[RPBE//r2SCAN+rVV10] fluorinated (010)-oriented beta-phase Ga₂O₃, fluorine areal density 11.6×10¹⁴ cm⁻², reaction Ga* + F* + Al(CH3)3(g) → Ga(CH3)* + AlF(CH3)2(g) at a top Ga atom (originally bonded to 3 F and 2 O), lateral cell area of 1.37 nm² (remark: not checked against measurements; the surface is metastable, as it has a lower form): ΔE_rxn for the ligand-uptake step = -1.49 eV
[a collision-limit estimate on ωB97M(2)//PBE0-D3(BJ)] gas-phase reaction GaCl3(NH3) → GaCl3 + NH3 (remark: not checked against measurements): log10 of an upper bound on the high-pressure rate constant in s⁻¹ at 200 °C = 3.0, log10 of an upper bound on the high-pressure rate constant in s⁻¹ at 300 °C = 5.5, log10 of an upper bound on the high-pressure rate constant in s⁻¹ at 400 °C = 7.2
[r2SCAN with HSE06 band edges] periclase (MgO), Pb dopant on a Mg site (remark: spin-orbit coupling matters here, and is left out; an unsure finite-size correction; the host's gap may be too narrow): (2+/+) double donor level above the valence band = 2.83 eV, (2+/+) double donor level below the conduction band = 3.71 eV
[ωB97M-V//ωB97X-D3(BJ)] gas-phase dissociative ionization e⁻ + Mg(OH)(OtBu) → Mg(OtBu)⁺ (rearranged) + OH + 2 e⁻ (remark: not checked against measurements): minimum energy thermochemically required for the reaction at 0 K = 11.66 eV